According to r2SCAN ΔSCF on r2SCAN+rVV10 geometries, a surface Al atom (bonded to 5 O, and to N of the adsorbate; 1.8 Å below the adsorbate-free surface's top heavy atom) beside intact adsorbed Mo(NMe2)4 on amorphous Al₂O₃ with a surface OH density of 7.2 nm⁻² (coverage 0.90 per nm²) (remark: its lab check passed, but had no case like this; one small patch, and a learned potential made the glass; the surface is metastable, as it has a lower form; at best metastable, as a reacted form is lower) has a binding energy offset of the aluminum 2p3/2 photoemission peak from the substrate's own peak of 0.25 eV, an Al 2p3/2 initial-state shift vs. the substrate line of 0.40 eV and a final-state component of the Al 2p3/2 CLS (referenced to the substrate line) of -0.15 eV.